Calculated properties

DFT (PBEsol) predicts that SnSiS2Se2 (space group C2) (remark: without LO-TO splitting) has a highest Γ-point phonon frequency of 520 cm-1.
r2SCAN meta-GGA predicts that InAlSb2 (space group P3m1) (remark: without LO-TO splitting) has a highest Γ-point phonon frequency of 309 cm-1.
DFT (PBEsol) gives GaPbIO6 (space group P312) (+0.5% biaxial strain in the (0001) plane) (remark: without LO-TO splitting) a highest Γ-point phonon frequency of 662 cm-1.
PET-MAD-S 1.6 (machine-learned potential) gives Ga6P2AsSb3 (space group P3m1) (+3.6% uniaxial strain along [0001], other dimensions held) (remark: without LO-TO splitting) a highest Γ-point phonon frequency of 334 cm-1.
DFT (PBEsol) gives CsNaMg2As2 (space group P4mm) (remark: without LO-TO splitting) a highest Γ-point phonon frequency of 296 cm-1.
rVV10 predicts that Hf2ZrSeTe5 (space group P3m1) (at 6 GPa) (remark: without LO-TO splitting) has a highest Γ-point phonon frequency of 237 cm-1.
DFT (PBEsol) gives TiMo2Ru (space group F-43m) (at 9 GPa) (remark: without LO-TO splitting) a highest Γ-point phonon frequency of 263 cm-1.
PET-MAD-S 1.6 (machine-learned potential) predicts that Pd2B (space group Pnnm) (-3.6% biaxial strain in the (100) plane, other dimensions held) (remark: without LO-TO splitting) has a highest Γ-point phonon frequency of 651 cm-1.
DFT (PBEsol) gives FeRhCoSi (space group F-43m) (+1% uniaxial strain along [001]) (remark: without LO-TO splitting) a highest Γ-point phonon frequency of 293 cm-1.
DFT (PBEsol) gives Cd2SnPbPAs3 (space group P1) (remark: without LO-TO splitting) a highest Γ-point phonon frequency of 306 cm-1.
MACE-MPA-0 (machine-learned potential) predicts that Na2InNbO4 (space group I-42m) (remark: doubtful: it relaxed to a cell whose proportions differ from the given one's by over 8%; without LO-TO splitting) has a highest Γ-point phonon frequency of 741 cm-1.
DFT (PBEsol) gives Li5H4F (space group R-3m) (remark: without LO-TO splitting) a highest Γ-point phonon frequency of 1107 cm-1.
DFT (PBEsol) gives CaAuAs (space group P63mc) (remark: without LO-TO splitting) a highest Γ-point phonon frequency of 225 cm-1.
HSEsol gives LaPtCu2 (space group R3m) (remark: without LO-TO splitting) a highest Γ-point phonon frequency of 220 cm-1.
SG4 gives In2GaAsSb2 (space group P3m1) (+0.75% biaxial strain in the (0001) plane) (remark: without LO-TO splitting) a highest Γ-point phonon frequency of 211 cm-1.
HSE03 gives Pd2In3 (space group P-3m1) (-1.6% biaxial strain in the (0001) plane) (remark: doubtful: the k-mesh, or the interpolation on it, may be too coarse; without LO-TO splitting) a highest Γ-point phonon frequency of 175 cm-1.
PET-MAD-S 1.6 (machine-learned potential) predicts that KAgH2F4 (space group I422) (remark: without LO-TO splitting) has a highest Γ-point phonon frequency of 1434 cm-1.
PBEsol+D3(BJ) predicts that magnesium peroxide (MgO2) (space group Pa-3) (-1.5% biaxial strain in the (001) plane) (remark: without LO-TO splitting) has a highest Γ-point phonon frequency of 925 cm-1.
rev-vdW-DF2 gives CdHg2ZnTe4 (space group I-4) (remark: doubtful: the pseudopotential, basis or grid may have caused an error; without LO-TO splitting) a highest Γ-point phonon frequency of 158 cm-1.
DFT (PBEsol) predicts that BaMg2AgAl (space group I4mm) (remark: without LO-TO splitting) has a highest Γ-point phonon frequency of 247 cm-1.
optPBE-vdW predicts that hcp cadmium (space group P63/mmc) (-1.5% uniaxial strain along [11-20]) (remark: without LO-TO splitting) has a highest Γ-point phonon frequency of 102 cm-1.
PBE0 gives BaSrCdP2 (space group Cmc21) (on the lattice of BaSrZnP2) (remark: without LO-TO splitting) a highest Γ-point phonon frequency of 286 cm-1.
DFT (PBEsol) predicts that Hf2WCu (space group P4/mmm) (remark: without LO-TO splitting) has a highest Γ-point phonon frequency of 167 cm-1.
PET-OMat-S (machine-learned potential) gives In4P2NSb (space group P3m1) (remark: without LO-TO splitting) a highest Γ-point phonon frequency of 476 cm-1.